{"compound": "BaAu2SiSe4", "space_group": "I222", "system": "neutral missing barium atom (v(Ba)), 32-atom supercell, referenced to the pure elements", "method": "rev-vdW-DF2", "remark": "doubtful: it includes the strain energy of another functional's geometry", "formation enthalpy [eV]": 6.0}
{"compound": "Co4NiCu", "space_group": "R3", "system": "neutral nickel-on-cobalt antisite (Ni(Co)) (next to 8 Co, 2 Cu and 2 Ni), 24-atom supercell, referenced to the pure elements", "method": "r2SCAN", "formation enthalpy [eV]": 0.0}
{"compound": "ordered TiTa0.5Nb0.5C2", "space_group": "I4/mmm", "system": "neutral missing titanium atom (v(Ti)), 32-atom supercell, referenced to the pure elements", "method": "HSE06", "remark": "doubtful: it includes the strain energy of another functional's geometry", "formation enthalpy [eV]": 7.0}
{"compound": "Pt12PdIn3", "space_group": "P4/mmm", "system": "neutral Pd-on-In antisite (site 2 of 2), 32-atom cell, from the pure elements", "method": "PBEsol", "formation enthalpy [eV]": 1.3}
{"compound": "Mn3Pt5", "space_group": "P2/m", "system": "neutral interstitial hydrogen (H(i)), 32-atom simulation cell, Mn-rich chemical potentials", "method": "r2SCAN", "formation enthalpy [eV]": 0.4}
{"compound": "CaPt2AlGe", "space_group": "P4/nmm", "system": "neutral calcium-on-aluminum antisite (Ca(Al)), 30-atom supercell, referenced to the pure elements", "method": "r2SCAN", "formation enthalpy [eV]": 1.5}
{"compound": "CaLa2CBi", "space_group": "P4/mmm", "system": "neutral bismuth-on-calcium antisite (Bi(Ca)), 30-atom supercell, referenced to the pure elements", "method": "HSE06", "remark": "doubtful: it includes the strain energy of another functional's geometry", "formation enthalpy [eV]": 0.2}
{"compound": "Sc3BC3", "space_group": "P4/mmm", "system": "neutral missing scandium atom (v(Sc)) (6-fold site), 28-atom supercell, referenced to the pure elements", "method": "HSE06", "remark": "doubtful: it includes the strain energy of another functional's geometry", "formation enthalpy [eV]": 8.1}
{"compound": "ordered Rb0.5Li0.5AgBr2", "space_group": "I222", "system": "neutral missing bromine atom (v(Br)), 32-atom supercell, referenced to the pure elements", "method": "PBEsol", "formation enthalpy [eV]": 3.1}
{"compound": "Zr2Ir2NiCuAl2", "space_group": "P-4m2", "system": "neutral Ni-on-Al antisite, 32-atom cell, from the pure elements", "method": "PBEsol", "formation enthalpy [eV]": 1.7}
{"compound": "Mg14YSn", "space_group": "P-6m2", "system": "neutral missing magnesium atom (v(Mg)) (next to 10 Mg and 2 Y), 32-atom supercell, referenced to the pure elements", "method": "rMS-RPBEl", "remark": "doubtful: it includes the strain energy of another functional's geometry", "formation enthalpy [eV]": 1.2}
{"compound": "Zr5RuSb3", "space_group": "P63/mcm", "system": "neutral Ru vacancy, 36-atom cell, from the pure elements", "method": "r2SCAN+SOC", "remark": "doubtful: it includes the strain energy of another functional's geometry", "formation enthalpy [eV]": 0.4}
{"compound": "ordered TiTa0.25Nb0.75C2", "space_group": "C2/m", "system": "neutral niobium-on-titanium antisite (Nb(Ti)) (site 2 of 2), 48-atom supercell, referenced to the pure elements", "method": "PBEsol", "formation enthalpy [eV]": 0.7}
{"compound": "Zr2Ta2WC5", "space_group": "C2/m", "system": "neutral missing zirconium atom (v(Zr)), 30-atom supercell, referenced to the pure elements", "method": "HSE06", "remark": "doubtful: it includes the strain energy of another functional's geometry", "formation enthalpy [eV]": 6.0}
{"compound": "HfPtSe2Te2", "space_group": "P-3m1", "system": "neutral missing hafnium atom (v(Hf)), 24-atom supercell, referenced to the pure elements", "method": "rVV10", "formation enthalpy [eV]": 3.6}
{"compound": "HZn2BO4", "space_group": "P21", "system": "neutral missing zinc atom (v(Zn)) (site 2 of 2), 32-atom supercell, referenced to the pure elements", "method": "r2SCAN", "formation enthalpy [eV]": 6.6}